Calculated properties

Ba₆IrPt₂ in No. 148
functional: r2SCAN
absorption of a small sphere in water (400 to 700 nm): 24 μm²/μm³
absorption of a small sphere in water (700 to 1350 nm): 9.8 μm²/μm³

Y3GaC3 in Pmma
functional: r2SCAN
interband ε2 (3 eV): 8.9
interband ε2 (5 eV): 6.5

Na₃Tl₃HgCl₈ in No. 166
functional: r²SCAN+rVV10
electron mass (in the ab plane): 0.91 m_e
electron mass (along c): 2.1 m_e

NaNb₃O₈ in No. 72
functional: r²SCAN+SOC
valence spin splitting: 0.00 meV
valence spin splitting coefficient α: 0.00 eV Å
conduction spin splitting: 0.00 meV
conduction spin splitting coefficient α: 0.00 eV Å

Rb₄Sc₃USe₈ in No. 166
functional: r²SCAN+rVV10
field gradient Vzz (Sc): 0.70 ×10²¹ V/m²
field gradient's asymmetry (Sc): 0.90
quadrupole coupling size (Sc): 3.72 MHz
highest NQR line (Sc): 0.727 MHz

KScGe₂O₆ in No. 15
functional: r2SCAN
electron density of states mass: 0.56 m_e
effective density of conduction states at 300 K: 1.1e+19 per cm³
distance to the next conduction band: 1.12 eV
hole mass: 5.2 m_e
hole density of states mass: 5.0 m_e
effective density of valence states at 300 K: 2.8e+20 per cm³

AgB₃O₅ in No. 33
functional: GW (G0W0 from r²SCAN)
calculated band gap: 4.71 eV

LiPbNpCl₆ in No. 163
functional: r²SCAN+U
magnetisation: 0.18 T